Calculated properties

HfTaSn2S8 (C2/m), Sn-site Bi, site fraction 1/4
functional: r2SCAN+D3(BJ)
substitution energy E_sub: 1.53 eV